DFT results

1. α-CuInSe2, +0.8% axial strain in the [110] direction: r²SCAN energy relative to the unstrained cell 0.316 meV/atom, uniaxial stress, positive in tension 0.511 GPa
2. CuGaSeTe (I212121), +1.6% biaxial strain in the (100) plane: GGA-PBEsol energy relative to the unstrained cell 2.885 meV/atom, mean in-plane stress, positive in tension 1.171 GPa
3. VGa (Cmcm, orthorhombic), under biaxial strain of -1.5% in the (001) plane: CHGNet 0.3.0 (machine-learned potential) energy relative to the unstrained cell 3.067 meV/atom, mean in-plane stress, positive in tension -2.618 GPa
4. Al6PAs5 (C222, orthorhombic), under biaxial strain of +1.5% in the (001) plane: r²SCAN energy relative to the unstrained cell 3.756 meV/atom, mean in-plane stress, positive in tension 1.763 GPa